{"compound": "monoclinic (P21/c) ZrO2 where Nb occupies 3.12% of the cation sites and N occupies 1.56% of the anion sites", "system": "stress-free, Zr31NbO63N SQS supercell, one configuration", "method": "LDA", "remark": "not checked against measurements", "shortest axis of the pseudocubic unit cell [Å]": 5.082, "intermediate-length cell edge in the pseudocubic setting [Å]": 5.174, "largest of the three pseudocubic cell lengths [Å]": 5.243}
{"compound": "Ti-doped monoclinic ZrO2 (P21/c) with 6.25% of cation sites substituted", "system": "polar-phase (111) in-plane lattice, ε∥ = -2%, this phase in its lowest-energy epitaxial orientation, single quasirandom Zr30Ti2O64 supercell", "method": "r2SCAN+rVV10", "remark": "not checked against measurements; the monoclinic phase is strongly distorted", "shortest axis of the pseudocubic unit cell [Å]": 5.051, "intermediate-length cell edge in the pseudocubic setting [Å]": 5.151, "largest of the three pseudocubic cell lengths [Å]": 5.354}
{"compound": "Ti-doped monoclinic HfO2 (P21/c) with 6.25% of cation sites substituted", "system": "polar-phase (111) in-plane lattice, ε∥ = -1%, this phase in its lowest-energy epitaxial orientation, single quasirandom Hf30Ti2O64 supercell", "method": "r2SCAN+rVV10", "remark": "not checked against measurements; the monoclinic phase is strongly distorted", "shortest axis of the pseudocubic unit cell [Å]": 5.017, "intermediate-length cell edge in the pseudocubic setting [Å]": 5.135, "largest of the three pseudocubic cell lengths [Å]": 5.353}
{"compound": "orthorhombic antipolar Hf0.5Zr0.5O2 (space group No. 61, Pbca) containing indium on 12.5% and tantalum on 12.5% of its cation sites", "system": "stress-free, Hf12Zr12In4Ta4O64 SQS supercell, one configuration", "method": "PBEsol", "remark": "not checked against measurements", "shortest axis of the pseudocubic unit cell [Å]": 4.999, "intermediate-length cell edge in the pseudocubic setting [Å]": 5.058, "largest of the three pseudocubic cell lengths [Å]": 5.224}
{"compound": "Ge-doped t-ZrO2 (P42/nmc, 6.25% Ge on cation sites)", "system": "polar-phase (001) in-plane lattice, ε∥ = +1%, this phase in its lowest-energy epitaxial orientation, single quasirandom Zr30Ge2O64 supercell", "method": "PBEsol", "remark": "not checked against measurements; the tetragonal cell is distorted, and is tetragonal only on average", "shortest axis of the pseudocubic unit cell [Å]": 5.044, "intermediate-length cell edge in the pseudocubic setting [Å]": 5.083, "largest of the three pseudocubic cell lengths [Å]": 5.332}
{"compound": "t-ZrO2:Al (P42/nmc) with 6.25% Al on the cation sublattice and 1.56% charge-compensating V_O on the O sublattice", "system": "polar-phase (001) in-plane lattice, ε∥ = -3%, this phase in its lowest-energy epitaxial orientation, single quasirandom Zr30Al2O63 supercell", "method": "r2SCAN+rVV10", "remark": "not checked against measurements", "shortest axis of the pseudocubic unit cell [Å]": 4.892, "intermediate-length cell edge in the pseudocubic setting [Å]": 5.099, "largest of the three pseudocubic cell lengths [Å]": 5.247}
{"compound": "Hf0.5Zr0.5O2:Sc (6.25 cat%) in the monoclinic P21/c phase with compensating V_O on 1.56% of sites", "system": "polar-phase (001) in-plane lattice, ε∥ = 0%, this phase in its lowest-energy epitaxial orientation, single quasirandom Hf15Zr15Sc2O63 supercell", "method": "LDA", "remark": "not checked against measurements", "shortest axis of the pseudocubic unit cell [Å]": 4.996, "intermediate-length cell edge in the pseudocubic setting [Å]": 5.187, "largest of the three pseudocubic cell lengths [Å]": 5.226}
{"compound": "monoclinic (P21/c) ZrO2 where Y occupies 6.25% of the cation sites and F occupies 3.12% of the anion sites", "system": "stress-free, Zr30Y2O62F2 SQS supercell, one configuration", "method": "LDA", "remark": "not checked against measurements", "shortest axis of the pseudocubic unit cell [Å]": 5.111, "intermediate-length cell edge in the pseudocubic setting [Å]": 5.186, "largest of the three pseudocubic cell lengths [Å]": 5.265}
{"compound": "HfO2:Sc (6.25 cat%) in the monoclinic P21/c phase with compensating V_O on 1.56% of sites", "system": "polar-phase (001) in-plane lattice, ε∥ = -1%, this phase in its lowest-energy epitaxial orientation, single quasirandom Hf30Sc2O63 supercell", "method": "LDA", "remark": "not checked against measurements", "shortest axis of the pseudocubic unit cell [Å]": 4.927, "intermediate-length cell edge in the pseudocubic setting [Å]": 5.123, "largest of the three pseudocubic cell lengths [Å]": 5.255}
{"compound": "monoclinic (P21/c) HfO2", "system": "clamped to the polar phase's (111) plane at -2% biaxial strain, in its own lowest orientation", "method": "LDA", "remark": "not checked against measurements; the monoclinic phase is strongly distorted", "shortest axis of the pseudocubic unit cell [Å]": 4.975, "intermediate-length cell edge in the pseudocubic setting [Å]": 5.100, "largest of the three pseudocubic cell lengths [Å]": 5.292}
{"compound": "t-Hf0.5Zr0.5O2:Ga (P42/nmc) with 6.25% Ga on the cation sublattice and 1.56% charge-compensating V_O on the O sublattice", "system": "polar-phase (111) in-plane lattice, ε∥ = -3%, this phase in its lowest-energy epitaxial orientation, single quasirandom Hf15Zr15Ga2O63 supercell", "method": "r2SCAN", "remark": "not checked against measurements; the tetragonal cell is distorted, and is tetragonal only on average", "shortest axis of the pseudocubic unit cell [Å]": 5.089, "intermediate-length cell edge in the pseudocubic setting [Å]": 5.097, "largest of the three pseudocubic cell lengths [Å]": 5.291}
{"compound": "ZrO2:Be (6.25 cat%) in the monoclinic P21/c phase with compensating V_O on 3.12% of sites", "system": "stress-free, Zr30Be2O62 SQS supercell, one configuration", "method": "r2SCAN", "remark": "not checked against measurements", "shortest axis of the pseudocubic unit cell [Å]": 5.166, "intermediate-length cell edge in the pseudocubic setting [Å]": 5.185, "largest of the three pseudocubic cell lengths [Å]": 5.352}